r2SCAN+rVV10 predicts that monoclinic Cl2Cs6I2S [No. 12] has a CBM effective mass of 0.54 m_e.
DFT (r2SCAN) gives orthorhombic Ba2CrN4Sr [No. 59] an average Bader charge of Ba of 1.39 e, an average Bader charge of Sr of 1.47 e, an average Bader charge of Cr of 1.77 e and an average Bader charge of N of -1.51 e.